Crystal, Symmetry, Case, Functional, Remark, Result
orthorhombic Zr₆Ga₂CN, Amm2, "(2,2) superlattice", SevenNet-0 (machine-learned potential), -, formation energy per atom -0.9 eV atom⁻¹
orthorhombic Ta₅V₅Ru₂, Pmma, "(2,2) superlattice", HSE06, -, mean density of states in a window of roughly ±0.4 eV centred on EF 0.625 states/eV per atom
CrMnAsP, P21, 2 + 2 superlattice, HSE06, doubtful: it relaxed to a cell whose proportions differ from the given one's by over 8%, mean density of states in a window of roughly ±0.4 eV centred on EF 0.237 states/eV per atom; spin polarization around the Fermi energy 61.96 %; maximum site-projected spin moment 4.082 Bohr magnetons
cubic Y₃TiO, Pm3̄m, -, GGA-PBEsol, -, density 5.243 g/cm^3; average nearest-neighbor distance ⟨dNN⟩ 2.552 angstrom; cell length a 4.713 angstrom; average nearest-neighbor distance around Ti (CN = 12) 3.333 angstrom